Calculated properties

1. Nb2MoO8 (space group Cmm2), -2.4% uniaxial strain along [010]: DFT-HSE06 (remark: doubtful: two programs disagree under PBEsol) mean distance to the nearest neighbour 1.820 Å, shortest distance from Nb to its first shell of neighbours 1.766 Å, longest distance from Nb to its first shell of neighbours 2.213 Å